With PBE0-D3(BJ)//ωB97X-D3(BJ), we obtain for gaseous HfCpF2 (name: (cyclopentadienyl)difluorohafnium) (remark: not checked against measurements) a vertical ionization energy of 6.88 eV, an adiabatic ionization energy of 6.74 eV, a vertical electron affinity of 0.36 eV, an electron affinity E(optimized neutral) − E(optimized anion) of 0.43 eV and an anion vertical electron detachment energy (VEDE) of 0.48 eV. Calculations on gaseous AlH(SMe) (name: hydrido(methanethiolato)aluminium) with PBE0-D3(BJ)//ωB97X-D3(BJ) (remark: not checked against measurements) yield a vertical ionization energy of 7.76 eV, an adiabatic ionization energy of 7.00 eV, a vertical electron affinity of 1.01 eV, an electron affinity E(optimized neutral) − E(optimized anion) of 1.43 eV and an anion vertical electron detachment energy (VEDE) of 1.71 eV. With PBE0-D3(BJ)//ωB97X-D3(BJ), we obtain for gaseous LaCp (name: (cyclopentadienyl)lanthanum) (remark: not checked against measurements; a ground state's spin is unsure; not a one-electron transition, so may not be a spectrum's first strong band) a vertical ionization energy of 4.88 eV. Calculations on gaseous SiH3(NHtBu) (name: (tert-butylamino)silane) with ωB97M-V//ωB97X-D3(BJ) (remark: not checked against measurements) yield a vertical ionization energy of 8.80 eV and an adiabatic ionization energy of 8.34 eV. With ωB97M-V//ωB97X-D3(BJ), we obtain for gaseous Sb(SiMe3) (name: (trimethylsilyl)antimony) (remark: not checked against measurements) a vertical ionization energy of 7.88 eV, an adiabatic IP (cation undergoes rearrangement) of 7.60 eV, a vertical electron affinity of 1.35 eV, an electron affinity E(optimized neutral) − E(optimized anion) of 1.49 eV and an anion vertical electron detachment energy (VEDE) of 1.59 eV. Calculations on gaseous La(OMe)3 (name: trimethoxolanthanum) with B2GP-PLYP-D3(BJ)//ωB97X-D3(BJ) (remark: not checked against measurements) yield a vertical ionization energy of 9.31 eV, an adiabatic ionization energy of 8.32 eV, a vertical electron affinity of 0.32 eV, an electron affinity E(optimized neutral) − E(optimized anion) of 0.41 eV and an anion vertical electron detachment energy (VEDE) of 0.55 eV. Calculations on gaseous RhOI2 (name: diiodooxorhodium) with ωB97M-V//ωB97X-D3(BJ) (remark: not checked against measurements) yield a vertical ionization energy of 9.37 eV and an electron affinity E(optimized neutral) − E(optimized anion) of 3.70 eV. With CCSD(T)//ωB97X-D3(BJ), we obtain for gaseous CS (name: carbon monosulfide) a vertical ionization energy of 11.34 eV and an adiabatic ionization energy of 11.33 eV. Calculations on gaseous MoCl(CO) (name: carbonylchloromolybdenum) with CCSD(T)//ωB97X-D3(BJ) (remark: not checked against measurements) yield a vertical ionization energy of 8.52 eV, an adiabatic ionization energy of 8.05 eV, a vertical electron affinity of 1.13 eV, an electron affinity E(optimized neutral) − E(optimized anion) of 1.47 eV and an anion vertical electron detachment energy (VEDE) of 1.79 eV. With PBE0-D3(BJ)//ωB97X-D3(BJ), we obtain for gaseous TaH2Cl2 (name: dichlorodihydridotantalum) (remark: not checked against measurements) a vertical ionization energy of 7.96 eV, an adiabatic ionization energy of 7.70 eV, a vertical electron affinity of 1.13 eV, an electron affinity E(optimized neutral) − E(optimized anion) of 1.39 eV and an anion vertical electron detachment energy (VEDE) of 1.82 eV. With ωB97M-V//ωB97X-D3(BJ), we obtain for gaseous SnH2(vinyl) (name: dihydrido(vinyl)tin) (remark: not checked against measurements) a vertical ionization energy of 7.75 eV, an adiabatic ionization energy of 6.97 eV, a vertical electron affinity of 1.23 eV, an electron affinity E(optimized neutral) − E(optimized anion) of 1.87 eV and an anion vertical electron detachment energy (VEDE) of 2.38 eV. Calculations on gaseous SF (name: sulfur monofluoride) with ωB97M-V//ωB97X-D3(BJ) (remark: not checked against measurements) yield a vertical ionization energy of 10.29 eV, a vertical electron affinity of 2.05 eV and an anion vertical electron detachment energy (VEDE) of 2.41 eV. With B2GP-PLYP-D3(BJ)//ωB97X-D3(BJ), we obtain for gaseous Ta(NEt)Br3 (name: tribromo(ethylimido)tantalum) (remark: not checked against measurements) a vertical ionization energy of 9.72 eV, an adiabatic ionization energy of 9.21 eV, a vertical electron affinity of 0.80 eV, an electron affinity E(optimized neutral) − E(optimized anion) of 1.17 eV and an anion vertical electron detachment energy (VEDE) of 1.59 eV. Calculations on gaseous SiH2(OH)2 (name: dihydroxysilane) with CCSD(T)//ωB97X-D3(BJ) (remark: not checked against measurements) yield a vertical ionization energy of 11.90 eV and an adiabatic ionization energy of 10.73 eV. Calculations on gaseous AlH(OiPr) (name: hydrido(isopropoxo)aluminium) with PBE0-D3(BJ)//ωB97X-D3(BJ) (remark: not checked against measurements) yield a vertical ionization energy of 7.69 eV, an adiabatic ionization energy of 6.79 eV, a vertical electron affinity of 0.72 eV, an electron affinity E(optimized neutral) − E(optimized anion) of 1.10 eV and an anion vertical electron detachment energy (VEDE) of 1.42 eV. Calculations on gaseous InHF2 (name: difluorohydridoindium) with r2SCAN-D4//ωB97X-D3(BJ) (remark: not checked against measurements) yield a vertical ionization energy of 12.03 eV, an adiabatic IP (cation undergoes rearrangement) of 8.86 eV, a vertical electron affinity of 0.37 eV, an electron affinity E(optimized neutral) − E(optimized anion) of 1.61 eV and an anion vertical electron detachment energy (VEDE) of 2.59 eV. With ωB97M-V//ωB97X-D3(BJ), we obtain for gaseous C2F5I (name: pentafluoroiodoethane) a vertical ionization energy of 10.39 eV and an adiabatic ionization energy of 10.12 eV. With ωB97M-V//ωB97X-D3(BJ), we obtain for gaseous TaCl(OEt) (name: chloro(ethoxo)tantalum) (remark: not checked against measurements; a ground state's spin is unsure; spin-contaminated) a vertical ionization energy of 7.49 eV, an adiabatic ionization energy of 7.20 eV, a vertical electron affinity of 0.73 eV and an electron affinity E(optimized neutral) − E(optimized anion) of 0.83 eV. With B2GP-PLYP-D3(BJ)//ωB97X-D3(BJ), we obtain for gaseous MoF5(OH) (name: pentafluoro(hydroxo)molybdenum) (remark: not checked against measurements) a vertical ionization energy of 13.71 eV, an adiabatic ionization energy of 11.79 eV, a vertical electron affinity of 2.91 eV, an electron affinity E(optimized neutral) − E(optimized anion) of 3.63 eV and an anion vertical electron detachment energy (VEDE) of 4.03 eV. Calculations on gaseous TiCl3 (name: titanium trichloride) with ωB97M-V//ωB97X-D3(BJ) yield a vertical ionization energy of 9.45 eV. Calculations on gaseous Ag(C2H4) (name: (ethylene)silver) with r2SCAN-D4//ωB97X-D3(BJ) (remark: not checked against measurements) yield a vertical ionization energy of 6.59 eV, an adiabatic ionization energy of 6.16 eV, a vertical electron affinity of 0.67 eV, an AEA (anion consists of loosely bound fragments) of 1.17 eV and an anion vertical detachment energy (anion consists of loosely bound fragments) of 1.30 eV. Calculations on gaseous Mo(tBu)Cl5 (name: (tert-butyl)pentachloromolybdenum) with B2GP-PLYP-D3(BJ)//ωB97X-D3(BJ) (remark: not checked against measurements; the neutral has a lower form) yield a vertical ionization energy of 9.11 eV and an adiabatic IP (cation undergoes rearrangement) of 6.51 eV. With ωB97M-V//ωB97X-D3(BJ), we obtain for gaseous SiF3(OEt) (name: ethoxytrifluorosilane) (remark: not checked against measurements) a vertical ionization energy of 11.71 eV and an adiabatic ionization energy of 10.75 eV. Calculations on gaseous Ir(thd) (name: (2,2,6,6-tetramethyl-3,5-heptanedionato)iridium) with PBE0-D3(BJ)//ωB97X-D3(BJ) (remark: not checked against measurements) yield a vertical ionization energy of 6.61 eV, an adiabatic ionization energy of 6.59 eV and a vertical electron affinity of 0.43 eV. Calculations on gaseous AsF (name: arsenic monofluoride) with ωB97M-V//ωB97X-D3(BJ) (remark: not checked against measurements) yield a vertical ionization energy of 9.33 eV, an adiabatic ionization energy of 9.23 eV, a vertical electron affinity of 0.91 eV, an electron affinity E(optimized neutral) − E(optimized anion) of 1.03 eV and an anion vertical electron detachment energy (VEDE) of 1.11 eV. With B2GP-PLYP-D3(BJ)//ωB97X-D3(BJ), we obtain for gaseous C6F6 (name: hexafluorobenzene) a vertical ionization energy of 10.15 eV, an adiabatic ionization energy of 9.77 eV and an electron affinity E(optimized neutral) − E(optimized anion) of 0.43 eV. Calculations on gaseous IrO (name: iridium monoxide) with ωB97M-V//ωB97X-D3(BJ) (remark: not checked against measurements; a ground state's spin is unsure) yield a vertical ionization energy of 9.37 eV and an adiabatic ionization energy of 9.36 eV. With ωB97M-V//ωB97X-D3(BJ), we obtain for gaseous Mg(OH) (name: hydroxomagnesium) (remark: not checked against measurements) a vertical ionization energy of 7.39 eV, an adiabatic ionization energy of 7.33 eV, a vertical electron affinity of 1.11 eV, an electron affinity E(optimized neutral) − E(optimized anion) of 1.19 eV and an anion vertical electron detachment energy (VEDE) of 1.23 eV. Calculations on gaseous SiF2(SMe) (name: difluoro(methanethiolato)silicon) with ωB97M-V//ωB97X-D3(BJ) (remark: not checked against measurements) yield a vertical ionization energy of 8.67 eV, an adiabatic ionization energy of 7.43 eV, a vertical electron affinity of 1.46 eV, an electron affinity E(optimized neutral) − E(optimized anion) of 2.34 eV and an anion vertical electron detachment energy (VEDE) of 2.98 eV. Calculations on gaseous IrBr(CO)3 (name: bromotricarbonyliridium) with r2SCAN-D4//ωB97X-D3(BJ) (remark: not checked against measurements) yield a vertical ionization energy of 9.01 eV, an adiabatic ionization energy of 8.95 eV, a vertical electron affinity of 1.53 eV, an electron affinity E(optimized neutral) − E(optimized anion) of 1.90 eV and an anion vertical electron detachment energy (VEDE) of 2.19 eV. Calculations on gaseous In(OiPr) (name: isopropoxoindium) with ωB97M-V//ωB97X-D3(BJ) (remark: not checked against measurements) yield a vertical ionization energy of 8.54 eV, an adiabatic ionization energy of 8.18 eV, an electron affinity E(optimized neutral) − E(optimized anion) of 0.18 eV and an anion vertical electron detachment energy (VEDE) of 0.24 eV. Calculations on gaseous WCl4Br (name: bromotetrachlorotungsten) with ωB97M-V//ωB97X-D3(BJ) (remark: not checked against measurements; far from the other functionals) yield a vertical ionization energy of 8.89 eV.